Q: What does DD-PBE0 on HSE06 geometries give for the (Li_Zn + N_O) complex in monoclinic ZnGaInO4 (P2/m, monoclinic) (Ga and Zn ordered in rows, charge +3, spin 1/2, on the O site with 2 Ga and 2 Zn at a mean 1.99 Å, about C1 symmetry, nucleus: Ga with 5 O at 1.84 to 2.11 Å, 2.67 Å from the atom with the most spin)?
A: The C_Q(⁶⁹Ga) is 28.5 MHz and the ∫(ρ↑ − ρ↓) dV over the atom's Voronoi cell is 0.007 electrons.